compound	symmetry	theory	result
Li8Zn2Ni6O15	#139	r²SCAN	E_f -1.55 eV atom⁻¹
Sr3La2Sb4	#14	r²SCAN	D_calc 5.39 g/cm^3; E_hull (compound itself excluded from the hull) 33 meV per atom; atomization energy per atom 3.97 eV atom⁻¹